DFT results

Calculations on a shorted capacitor of polar (Pca21) Hf0.5Zr0.5O2 (001) between W(110) electrodes (8 cation planes thick, ordered alloy, bcc W strained to fit the film, abrupt single-domain model, polarization counted from cubic fluorite, with 1/6 O removed for each outermost cation at its top interface, at the bottom electrode) with LDA on r2SCAN+rVV10 geometries (remark: the same calculation in r2SCAN+rVV10 missed its lab check; includes any change in the interface's bonding) yield a change in the electron barrier on polarization switching (pointing away from the electrode minus toward it) of -0.25 eV.
With RPBE on r2SCAN+rVV10 geometries, we obtain for a short-circuited Mo(110)/Hf₀.₅Zr₀.₅O₂(001)/Mo(110) capacitor with a polar Pca2_1 film (8 cation planes thick, ordered alloy, bcc Mo strained to fit the film, abrupt single-domain model, polarization counted from cubic fluorite, with 1/2 O removed and 1/2 F added for each outermost cation at its top interface, at the bottom electrode) (remark: the same calculation in r2SCAN+rVV10 missed its lab check; includes any change in the interface's bonding) a change in the electron barrier on polarization switching (pointing away from the electrode minus toward it) of 0.21 eV.